First-principles data

Sr2NiIr3Ge4 (space group P-4m2)
functional: r2SCAN
magnitude of C_Q(Ni): 9.20 MHz
highest zero-field quadrupole resonance frequency of the Ni nuclei: 4.60 MHz

B4Ir2La2Rh3 (space group Fmmm, No. 69)
functional: r2SCAN
magnitude of C_Q(B): 0.752 MHz
highest zero-field quadrupole resonance frequency of the B nuclei: 0.391 MHz

Ir2LaTa2 (space group I4/mmm, No. 139)
functional: r2SCAN
magnitude of C_Q(Ta): 1271 MHz
highest zero-field quadrupole resonance frequency of the Ta nuclei: 272 MHz

VSI (space group P21/m)
functional: r2SCAN+rVV10
magnitude of C_Q(S): 4.47 MHz
highest zero-field quadrupole resonance frequency of the S nuclei: 2.24 MHz
principal EFG component V_zz at the I site: -26.3 ×10²¹ V/m²
asymmetry parameter of the electric field gradient at I: 0.49
magnitude of C_Q(I): 437 MHz
highest zero-field quadrupole resonance frequency of the I nuclei: 126 MHz

LiGaOS (space group Pmc21)
functional: r2SCAN
magnitude of C_Q(Ga): 12.2 MHz
highest zero-field quadrupole resonance frequency of the Ga nuclei: 6.10 MHz
principal EFG component V_zz at the O site: 6.92 ×10²¹ V/m²
asymmetry parameter of the electric field gradient at O: 0.76
magnitude of C_Q(O): 4.28 MHz
highest zero-field quadrupole resonance frequency of the O nuclei: 1.18 MHz

La3CoRu (space group P21/m)
functional: r2SCAN
magnitude of C_Q(Ru): 149 MHz
highest zero-field quadrupole resonance frequency of the Ru nuclei: 40.8 MHz

RbEuBeF6 (space group P21/m)
functional: r2SCAN
magnitude of C_Q(Be): 0.082 MHz
highest zero-field quadrupole resonance frequency of the Be nuclei: 0.046 MHz

BNaS2 (space group R-3c, No. 167)
functional: r2SCAN
magnitude of C_Q(B): 2.33 MHz
highest zero-field quadrupole resonance frequency of the B nuclei: 1.20 MHz